Computed values

InGaZnO₄ (amorphous, low density, 5.53 g/cm³), O atom (bonded to 2 In, 1 Ga and 1 Zn; 3.06 Å from the defect) at an O vacancy (charge +2; the missing O was bonded to 2 In and 1 Ga; nearest metals In at 2.1 Å, In at 2.5 Å, Ga at 2.6 Å, Ga at 3.2 Å and Zn at 3.6 Å) | HSE06 on r²SCAN geometries (remark: such values missed their lab check; a learned potential made the glass; includes a lasting rearrangement of the glass) | ¹⁷O C_Q -2.66 MHz